crystal; symmetry; system; theory; remark; result
Hf₀.₅Zr₀.₅O₂:Al (Pca2₁, 6.25% cation-site substitution, 1.56% of O sites vacant for charge balance); -; (001) film with ε_xx = ε_yy = 0% in the film plane, one Hf₁₅Zr₁₅Al₂O₆₃ SQS supercell, homogeneous reversal, former spacer layers carrying the polarization afterwards and former polar layers acting as spacers; HSE06 on r2SCAN+rVV10 geometries; not checked against measurements; ferroelectric switching energy barrier 28.6 meV per formula unit
amorphous InGaZnO4 (cooled at 270 K/ps); -; mean spectrum of 8 random O atoms, defect-free, quenched sample 4, 1 eV broadening, energy scale calibrated to ZnO's measured peak; r2SCAN with half a core hole; "not checked against measurements; a learned potential made the glass"; "O K-edge absorption cross section at the 1st of 2 peaks 0.91 Mb; O K-edge XAS intensity at the top of peak 2 of 2 (as a cross section) 0.92 Mb"
a-In–Ga–Zn–O with cation ratio In:Ga:Zn = 5:1:6; -; "O atom (bonded to 4 In; 2.54 Å from the defect) at interstitial H (charge -1; as H on metal; nearest metals In at 1.9 Å, In at 1.9 Å, In at 2.8 Å, Zn at 3.0 Å and Zn at 3.2 Å)"; HSE06 on r2SCAN geometries; "such values missed their lab check; a learned potential made the glass; usually not the lowest form at this charge"; NQCC C_Q for ¹⁷O -2.73 MHz
clean (0001) face of β-Si₃N₄; -; reaction Hf(NMe2)4 → Hf(NMe2)3* + NMe2* (dissociative adsorption), periodic surface cell, 1.50 nm²; ωB97M-V//r2SCAN+rVV10; "r2SCAN+rVV10 missed its lab check on barriers; a higher saddle may lie on the way; other bonds change too; the saddle may be that of another motion"; reverse barrier 0.48 eV
isolated slab of 3 cation layers cut parallel to the (001) plane of β-Ga₂O₃ (space group C2/m); -; indexed with a = 12.2 Å, b = 3.0 Å, c = 5.8 Å, no adsorbates; HSE06 on r2SCAN+rVV10 geometries; "not checked against measurements; it may have no barrier to the lower form; only metastable; the k-mesh can miss a band edge"; "depth of the valence band maximum below the higher of the two surface vacuum levels 7.89 eV; ionization energy of the surface with the lower vacuum level 7.77 eV; depth of the conduction band minimum below the higher of the two surface vacuum levels 5.40 eV; electron affinity (EA) on the lower-vacuum-level side 5.28 eV; computed band gap E_g (counting any surface states) 2.49 eV"
bare Ru(0001) versus amorphous Ta2O5 with 4.7 OH per nm²; -; "initial uptake of bis(ethylcyclopentadienyl)ruthenium after the inhibitor butylphosphonic acid (100 Pa; a layer with a one-molecule gap in each cell wherever it stays), precursor at 10 Pa"; transition-state theory on r2SCAN+rVV10 (no better than guessing on published processes); "this method missed its lab check on sticking probabilities; first steps on ideal surfaces, not a film's selectivity; one patch of a glass that a learned potential made; the slab has a lower form; this approach missed its lab check on selectivity; uptake on Ru(0001) is rough; uptake on Ta2O5 is rough"; "log10 uptake rate on Ru(0001) minus log10 uptake rate on Ta₂O₅ at 150 °C 1.8; log10 uptake rate on Ru(0001) minus log10 uptake rate on Ta₂O₅ at 250 °C 0.2"
trigonal NbLiO₃; -; Y substituting for Li (Y_Li); hybrid DFT (HSE06); -; "E_ZPL (hole capture, initial charge +1) 4.54 eV; relaxation energy E_rel (hole capture, initial charge +1) 0.51 eV; ⟨ħω⟩ (h⁺ capture, initial q = +1) 56 meV; lower bound on the Huang–Rhys factor S for hole capture in charge state +1 9.1; classical activation barrier to radiationless hole capture at a centre of charge +1 7.97 eV; free-to-bound emission peak (radiative hole capture, initial q = +1) 4.03 eV"
Zn(H₃SiO₄)(H₂O)₅⁺ (aq); -; "octahedral, singlet, ligand bound by 1 O, protonated at O ×3; ligand, in any protonation state: silicate"; B3LYP-D4/C-PCM with no outer waters; -; highest harmonic vibrational frequency 3830 cm-1
P21/c monoclinic phase of Hf₀.₅Zr₀.₅O₂ with Lu dopants on 12.5% of cation sites and Ta co-dopants on 12.5%; -; zero pressure, one Hf₁₂Zr₁₂Lu₄Ta₄O₆₄ SQS; HSE06 on r2SCAN+rVV10 geometries; not checked against measurements; total energy difference with respect to the polar Pca2_1 polymorph -52.8 meV per formula unit
amorphous indium-zinc oxide (2:1 In:Zn); -; "In atom (bonded to 5 O; 2.60 Å from the defect) at interstitial H (charge -1; as a hydroxyl; nearest metals Zn at 2.5 Å, Zn at 2.6 Å, In at 2.6 Å, In at 2.6 Å and In at 2.8 Å)"; DFT (r2SCAN); "such values missed their lab check, which had only other elements; a learned potential made the glass; it may ionize in a larger cell; metals trap two of the electrons, and in HSE06 such forms are almost never as stable as charge +1; includes a lasting rearrangement of the glass"; "quadrupole coupling constant C_Q of ¹¹⁵In 108 MHz; asymmetry parameter of the nuclear quadrupole interaction 0.82"
CuAl2; I4/mcm; antisite disorder, long-range order parameter 0.74, where 1 is ordered and 0 random; DFT (PBEsol); -; "shortest Cu–Cu distance 2.36 Å; minimum Cu–Al nearest-neighbor distance 2.34 Å; shortest Al–Al distance 2.48 Å"
PtAl; P213; free-standing 1.13 nm thick (111) film, 16 atomic layers, unlike faces with the top one Pt-terminated and cut 0.87 Å above the next Al layer; RPBE on rescaled r2SCAN geometries; -; density of states at the Fermi level 0.291 states/(eV atom)
In(CH₃)₃ + HCOOH → In(HCOO)(CH₃)₂ + CH₄ protolysis transition state in the gas phase; -; along the singlet reaction coordinate; ωB97X-D3(BJ); -; "incipient H–C bond distance 1.47 Å; H–C Mayer bond order (forming bond) 0.42"
amorphous Si₃₀B₈O₇₂ (borosilicate glass, 4 B : 15 Si); -; reaction B-O + H2O → B-OH + H-O of one molecule with one B-O bond, at one 1.36 Å bond chosen for a low-energy saddle point, where the B under attack has 3 O neighbours and the leaving O has 1 B and 1 Si, its other bond lying at 141° to this one; r2SCAN+rVV10; "this method missed its lab check on reaction energies; the glass is a bond-switching model"; "Δ_rG at 25 °C and gas partial pressures of 1 bar each -0.09 eV; Δ_rG at 400 °C and gas partial pressures of 1 bar each 0.48 eV; Δ_rG at 900 °C and gas partial pressures of 1 bar each 1.19 eV"
CF2 adsorbed on bare Ge(100), with buckled dimers (p(2×2)); -; coverage 0.78 per nm², intact; RPA@PBEsol//r2SCAN+rVV10; not checked against measurements; E_slab+ads − E_slab − E_ads,free -1.39 eV
reaction Ni(tmeda)Cl2* + SiI3* → Ni(tmeda)Cl* + SiClI3* on Ni/Si-terminated NiSi(111); -; tmeda: tetramethylethylenediamine; rev-vdW-DF2; this method puts whole depositions too far uphill; ΔE_rxn (species adsorbed separately) -0.35 eV